DFT results

scalar-relativistic r²SCAN gives an isolated pair of neutral Na and Pd atoms (lowest electronic state found, spin-unrestricted) a net number of unpaired spins at a separation of 1.3 Å of 1, a net number of unpaired spins at a separation of 1.4 Å of 1, a net number of unpaired spins at a separation of 1.5 Å of 1, a net number of unpaired spins at a separation of 1.6 Å of 1, a net number of unpaired spins at a separation of 1.8 Å of 1 and a net number of unpaired spins at a separation of 2 Å of 1. scalar-relativistic r²SCAN gives an isolated neutral Ar–In atom pair (lowest electronic state found, unrestricted calculation) a net number of unpaired spins at a separation of 3.25 Å of 1. scalar-relativistic r²SCAN gives an isolated neutral Mo–In atom pair (lowest electronic state found, unrestricted calculation) a net number of unpaired spins at a separation of 1.4 Å of 1, a net number of unpaired spins at a separation of 1.5 Å of 3, a net number of unpaired spins at a separation of 1.6 Å of 3, a net number of unpaired spins at a separation of 1.8 Å of 3, a net number of unpaired spins at a separation of 2 Å of 5 and a net number of unpaired spins at a separation of 2.6 Å of 5. scalar-relativistic MP2 gives an isolated neutral Sc–Y atom pair (lowest electronic state found, unrestricted calculation) (remark: unlike r2SCAN's) a net number of unpaired spins at a separation of 0.8 Å of 0.00, a net number of unpaired spins at a separation of 1.6 Å of 0.00 and a net number of unpaired spins at a separation of 2.2 Å of 0.00. scalar-relativistic r²SCAN gives an isolated pair of neutral P and Ga atoms (lowest electronic state found, spin-unrestricted) a net number of unpaired spins at a separation of 1.8 Å of 2 and a net number of unpaired spins at a separation of 2 Å of 2. scalar-relativistic LDA predicts that an isolated neutral F–Cr atom pair (lowest electronic state found, unrestricted calculation) (remark: unlike r2SCAN's) has a net number of unpaired spins at a separation of 1.1 Å of 1. scalar-relativistic r²SCAN gives an isolated pair of neutral Ti and Pb atoms (lowest electronic state found, spin-unrestricted) a net number of unpaired spins at a separation of 0.7 Å of 2, a net number of unpaired spins at a separation of 0.8 Å of 2, a net number of unpaired spins at a separation of 0.9 Å of 2, a net number of unpaired spins at a separation of 1 Å of 2, a net number of unpaired spins at a separation of 1.1 Å of 2 and a net number of unpaired spins at a separation of 1.2 Å of 2. scalar-relativistic r²SCAN predicts that an isolated neutral C–Au atom pair (lowest electronic state found, unrestricted calculation) has a net number of unpaired spins at a separation of 0.5 Å of 3, a net number of unpaired spins at a separation of 0.6 Å of 3, a net number of unpaired spins at a separation of 0.7 Å of 1, a net number of unpaired spins at a separation of 0.8 Å of 1, a net number of unpaired spins at a separation of 0.9 Å of 1 and a net number of unpaired spins at a separation of 1 Å of 1. scalar-relativistic r²SCAN gives an isolated neutral Be–Te atom pair (lowest electronic state found, unrestricted calculation) a net number of unpaired spins at a separation of 1.5 Å of 0.00, a net number of unpaired spins at a separation of 1.6 Å of 0.00, a net number of unpaired spins at a separation of 1.8 Å of 0.00 and a net number of unpaired spins at a separation of 2 Å of 0.00. scalar-relativistic ωB97M-V gives an isolated neutral Ru–Ir atom pair (lowest electronic state found, unrestricted calculation) (remark: unlike r2SCAN's) a net number of unpaired spins at a separation of 0.9 Å of 5. scalar-relativistic r²SCAN predicts that an isolated neutral Zn–I atom pair (lowest electronic state found, unrestricted calculation) has a net number of unpaired spins at a separation of 2.2 Å of 1 and a net number of unpaired spins at a separation of 2.4 Å of 1. scalar-relativistic r²SCAN gives an isolated pair of neutral C and Ge atoms (lowest electronic state found, spin-unrestricted) a net number of unpaired spins at a separation of 0.9 Å of 0.00, a net number of unpaired spins at a separation of 1 Å of 0.00, a net number of unpaired spins at a separation of 1.1 Å of 0.00, a net number of unpaired spins at a separation of 1.2 Å of 0.00, a net number of unpaired spins at a separation of 1.3 Å of 0.00 and a net number of unpaired spins at a separation of 1.4 Å of 0.00. scalar-relativistic r²SCAN predicts that an isolated neutral B–Se atom pair (lowest electronic state found, unrestricted calculation) has a net number of unpaired spins at a separation of 0.35 Å of 1, a net number of unpaired spins at a separation of 0.4 Å of 1, a net number of unpaired spins at a separation of 0.45 Å of 1, a net number of unpaired spins at a separation of 0.5 Å of 1, a net number of unpaired spins at a separation of 0.6 Å of 1 and a net number of unpaired spins at a separation of 0.7 Å of 1. scalar-relativistic r²SCAN gives an isolated neutral Zr–Tc atom pair (lowest electronic state found, unrestricted calculation) (remark: spin-contaminated, so the true ground state's may differ) a net number of unpaired spins at a separation of 0.4 Å of 1, a net number of unpaired spins at a separation of 0.45 Å of 1 and a net number of unpaired spins at a separation of 2 Å of 1. scalar-relativistic r²SCAN gives an isolated neutral Pd–Cs atom pair (lowest electronic state found, unrestricted calculation) a net number of unpaired spins at a separation of 0.8 Å of 3, a net number of unpaired spins at a separation of 0.9 Å of 1, a net number of unpaired spins at a separation of 1 Å of 1, a net number of unpaired spins at a separation of 1.1 Å of 1, a net number of unpaired spins at a separation of 1.2 Å of 1 and a net number of unpaired spins at a separation of 1.3 Å of 1. scalar-relativistic r²SCAN predicts that an isolated neutral Sc–Rh atom pair (lowest electronic state found, unrestricted calculation) has a net number of unpaired spins at a separation of 0.8 Å of 0.00, a net number of unpaired spins at a separation of 0.9 Å of 0.00, a net number of unpaired spins at a separation of 1 Å of 0.00, a net number of unpaired spins at a separation of 1.1 Å of 0.00, a net number of unpaired spins at a separation of 1.2 Å of 0.00 and a net number of unpaired spins at a separation of 1.3 Å of 0.00. scalar-relativistic CCSD(T) gives an isolated pair of neutral B and Pt atoms (lowest electronic state found, spin-unrestricted) (remark: unlike r2SCAN's) a net number of unpaired spins at a separation of 0.2 Å of 1 and a net number of unpaired spins at a separation of 0.25 Å of 1. scalar-relativistic PBE0 predicts that an isolated neutral Be–Cu atom pair (lowest electronic state found, unrestricted calculation) (remark: unlike r2SCAN's) has a net number of unpaired spins at a separation of 0.6 Å of 1. scalar-relativistic MP2 gives an isolated neutral H–Rb atom pair (lowest electronic state found, unrestricted calculation) (remark: less sure, as one determinant describes the pair poorly; unlike r2SCAN's) a net number of unpaired spins at a separation of 0.7 Å of 0.00. scalar-relativistic r²SCAN gives an isolated neutral Rb–Tl atom pair (lowest electronic state found, unrestricted calculation) a net number of unpaired spins at a separation of 0.35 Å of 2, a net number of unpaired spins at a separation of 0.4 Å of 4, a net number of unpaired spins at a separation of 0.45 Å of 4, a net number of unpaired spins at a separation of 0.5 Å of 4, a net number of unpaired spins at a separation of 0.6 Å of 4 and a net number of unpaired spins at a separation of 0.7 Å of 2. scalar-relativistic ωB97M-V gives an isolated neutral Cd–Re atom pair (lowest electronic state found, unrestricted calculation) (remark: unlike r2SCAN's) a net number of unpaired spins at a separation of 0.7 Å of 1. scalar-relativistic r²SCAN gives an isolated neutral Ba–Ta atom pair (lowest electronic state found, unrestricted calculation) a net number of unpaired spins at a separation of 1.5 Å of 3, a net number of unpaired spins at a separation of 1.6 Å of 3, a net number of unpaired spins at a separation of 1.8 Å of 3, a net number of unpaired spins at a separation of 2 Å of 5, a net number of unpaired spins at a separation of 2.2 Å of 5 and a net number of unpaired spins at a separation of 2.4 Å of 5. scalar-relativistic r²SCAN predicts that an isolated neutral Si–Bi atom pair (lowest electronic state found, unrestricted calculation) has a net number of unpaired spins at a separation of 0.25 Å of 3, a net number of unpaired spins at a separation of 0.3 Å of 3, a net number of unpaired spins at a separation of 0.35 Å of 3, a net number of unpaired spins at a separation of 0.4 Å of 3, a net number of unpaired spins at a separation of 0.45 Å of 3 and a net number of unpaired spins at a separation of 0.5 Å of 3. scalar-relativistic LDA gives an isolated neutral Cu–Hg atom pair (lowest electronic state found, unrestricted calculation) (remark: unlike r2SCAN's) a net number of unpaired spins at a separation of 1 Å of 1. scalar-relativistic Hartree-Fock gives an isolated pair of neutral Ga and Os atoms (lowest electronic state found, spin-unrestricted) (remark: unlike r2SCAN's) a net number of unpaired spins at a separation of 1.3 Å of 3. scalar-relativistic CCSD(T) gives an isolated pair of neutral Ag and Cs atoms (lowest electronic state found, spin-unrestricted) (remark: unlike r2SCAN's) a net number of unpaired spins at a separation of 0.6 Å of 4. scalar-relativistic LDA gives an isolated neutral Co–Cs atom pair (lowest electronic state found, unrestricted calculation) (remark: unlike r2SCAN's) a net number of unpaired spins at a separation of 0.4 Å of 2, a net number of unpaired spins at a separation of 0.5 Å of 2, a net number of unpaired spins at a separation of 0.6 Å of 0.00 and a net number of unpaired spins at a separation of 1.8 Å of 0.00. scalar-relativistic PBE0 predicts that an isolated neutral Cl–Se atom pair (lowest electronic state found, unrestricted calculation) (remark: unlike r2SCAN's) has a net number of unpaired spins at a separation of 0.8 Å of 1. scalar-relativistic ωB97M-V predicts that an isolated neutral Pd–Hg atom pair (lowest electronic state found, unrestricted calculation) (remark: unlike r2SCAN's) has a net number of unpaired spins at a separation of 0.5 Å of 2 and a net number of unpaired spins at a separation of 1 Å of 0.00. scalar-relativistic CCSD(T) predicts that an isolated neutral Nb–Ir atom pair (lowest electronic state found, unrestricted calculation) (remark: less sure, as one determinant describes the pair poorly; unlike r2SCAN's) has a net number of unpaired spins at a separation of 2 Å of 0.00. scalar-relativistic r²SCAN predicts that an isolated neutral Na–Ti atom pair (lowest electronic state found, unrestricted calculation) has a net number of unpaired spins at a separation of 1.5 Å of 3, a net number of unpaired spins at a separation of 1.6 Å of 3, a net number of unpaired spins at a separation of 1.8 Å of 3, a net number of unpaired spins at a separation of 2 Å of 3, a net number of unpaired spins at a separation of 2.2 Å of 3 and a net number of unpaired spins at a separation of 2.4 Å of 3. scalar-relativistic r²SCAN gives an isolated pair of neutral B and Ge atoms (lowest electronic state found, spin-unrestricted) (remark: spin-contaminated, so the true ground state's may differ) a net number of unpaired spins at a separation of 1.5 Å of 1.